Calculated properties

We ran hybrid DFT (HSE06) on triclinic Li10 Ni9 O24 Ta4 (space group No. 1) and found that its calculated E_g is 5.01 eV. When cubic Al7 Ca6 Cu16 (space group No. 225) is calculated with DFT (r2SCAN), the cell volume per atom is 16.3 Å³/atom.